Computed values

HSE06 on r²SCAN geometries gives an O atom (bonded to 2 In, 1 Ga and 1 Zn at 1.96 to 2.26 Å) in non-crystalline InGaZnO4 formed by cooling at 3 kelvin per picosecond (quenched structure 5, no defects) (remark: such values missed their lab check; a learned potential made the glass; the sign means little, as η is near 1) a C_Q (e²qQ/h) of ¹⁷O of -2.14 MHz.